Calculated properties

| Formula | System | Method | Remark | Result |
|---|---|---|---|---|
| α-cristobalite SiO2(101) with 4.9 Q³ silanols per nm² | reaction O-H* + MoCl5 → O-MoCl4* + HCl at a full inhibitor layer of (dimethylamino)trimethylsilane (bound by SiMe3(NMe2) + H* → SiC3H9* + C2H7N; 2.5 per nm²), 1.63 nm² slab cell, gas phase at 10 Pa | transition-state theory on rev-vdW-DF2//r2SCAN+rVV10 | not checked against measurements; with estimated vibrations | Arrhenius Ea of the reaction from the adsorbed state at 400 °C 1.86 eV; log10(k/s⁻¹) from the adsorbed state at 400 °C -3.2; decadic logarithm of the reverse reaction rate constant, k in s⁻¹, at 400 °C 9.0; log10 of the probability of reaction per gas-surface collision at 400 °C -17.7 |
| clean Cu(111) surface | reaction Co(CO)3(NO) → Co(CO)2(NO)* + CO* at a full inhibitor layer of aniline (bound by aniline → C6H6N* + ½ H2; 5.4 per nm²), less one molecule per cell,, 1.48 nm² slab cell, gas phase at 10 Pa | transition-state theory on rev-vdW-DF2//r2SCAN+rVV10 | not checked against measurements; the top may be a constrained point on the way into the layer; with estimated vibrations | Arrhenius Ea of the reaction from the adsorbed state at 250 °C 1.75 eV; log10(k/s⁻¹) from the adsorbed state at 250 °C -4.3; decadic logarithm of the reverse reaction rate constant, k in s⁻¹, at 250 °C 10.5; log10 of the forward rate per site in s⁻¹ at 250 °C, ignoring the reverse reaction -15.5 |
| amorphous Al2O3 with 7.2 OH per nm² | reaction O-H* + MoO2(acac)2 → O-MoO2(acac)* + Hacac (MoO2(acac)2 = bis(acetylacetonato)dioxomolybdenum) at a full inhibitor layer of (dimethylamino)trimethylsilane (bound by SiMe3(NMe2) + H* → SiC3H9* + C2H7N; 2.7 per nm²), less one molecule per cell,, 1.11 nm² cell, gas at 10 Pa | transition-state theory on HSE06-D3(BJ)//r2SCAN+rVV10 | not checked against measurements; crowded by its periodic images; one patch of a glass that a learned potential made; the slab has a lower form; with estimated vibrations | Arrhenius Ea of the reaction from the adsorbed state at 250 °C 1.02 eV; log10(k/s⁻¹) from the adsorbed state at 250 °C 3.3 |
| silicon (100)-(2×1) surface in which every dimer carries one OH group and one hydrogen atom (OH always on the same side of the row) | reaction O-H* + RuCp2 → O-Ru(C5H5)* + CpH (RuCp2 = bis(cyclopentadienyl)ruthenium), 1.18 nm² slab cell, gas phase at 10 Pa | transition-state theory on rev-vdW-DF2//r2SCAN+rVV10 | this method missed its lab check on sticking probabilities; with estimated vibrations | Arrhenius Ea of the reaction from the adsorbed state at 250 °C 1.97 eV; log10(k/s⁻¹) from the adsorbed state at 250 °C -6.6; decadic logarithm of the reverse reaction rate constant, k in s⁻¹, at 250 °C 4.7; log10 of the probability of reaction per gas-surface collision at 250 °C -16.9 |